With DFT (r2SCAN), we obtain for Au4LaGe (Cmcm) an average La Bader charge of 1.73 e, an average Au Bader charge of -0.49 e and an average Ge Bader charge of 0.22 e. Calculations on Cu2Rh (P-3m1) with DFT (r2SCAN) yield an average Rh Bader charge of -0.20 e and an average Cu Bader charge of 0.10 e. Calculations on PtVSe4 (Cm) with r²SCAN+rVV10 yield an electron effective mass in a direction tilted 2 degrees from the c axis of 0.51 m0, an electron effective mass along b of 0.85 m0 and a m_e* at 2° from the (100) plane normal of 7.7 m0. With DFT (r2SCAN), we obtain for ZnCu (C2/m) a DOS at E_F of 0.25 per eV per atom. Calculations on Ag2AsPS4 (P1) with r²SCAN+rVV10 yield an E_hull of 108 meV/atom, an E_coh per atom of 3.29 eV/atom and a theoretical density of 4.10 g/cc. Calculations on GaIr4Sc5 (P4/mmm) with DFT (r2SCAN) yield an incompressibility of 149 GPa. With DFT (r2SCAN), we obtain for Sc3ZrN4 (Cmmm) an unscreened Drude plasma frequency ħω_p of 5.07 eV, a minimum unscreened plasma energy over polarizations of 4.96 eV, a lowest plasmon energy of 1.81 eV, an interband threshold energy E_ib of 0.68 eV, a width of the transparent region above the plasmon frequency of 0.81 eV and a solar absorptance of an opaque sample of 48 %. With r²SCAN+SOC, we obtain for C12H16K2N12O16Zn (C2/m) an E_g (r2SCAN+SOC) of 4.98 eV. Calculations on SnGaSrH (P3m1) with DFT (r2SCAN) yield a tin 5p occupation number per atom of 3.3, a centre of gravity of the occupied Sn 5p states with respect to the top of the valence band of -2.14 eV, a hydrogen 1s occupation number per atom of 1.3 and a centre of gravity of the occupied H 1s states with respect to the top of the valence band of -5.05 eV. With DFT (r2SCAN), we obtain for Ga4PtSc (Cmcm) a volume-specific absorption cross-section σ_abs/V of a small sphere in H₂O (400–700 nm) of 11 μm²/μm³ and a volume-specific absorption cross-section σ_abs/V of a small sphere in H₂O (700–1350 nm) of 4.0 μm²/μm³. Calculations on Pt2LaGe2 (P21/m) with DFT (r2SCAN) yield an average La Bader charge of 1.66 e, an average Pt Bader charge of -1.10 e and an average Ge Bader charge of 0.27 e. With r²SCAN+U, we obtain for CrCu2O4 (Fd-3m) a net magnetization of 0.00 μ_B/atom.